DFT results

Formula, Symmetry, Case, Theory, Remark, Result
AuRhFe2, "I4/mmm, #139", "(100) surface plane, film thickness 5.7 Å", GGA-PBEsol, -, net spin moment 1.75 μ_B/atom
Hf3Te2, "I4/mmm, #139", "Re atom occupying a Hf lattice site (10-fold site), 1 out of 15", HSE, doubtful: it includes the strain energy of another functional's geometry, substitutional energy 0.50 eV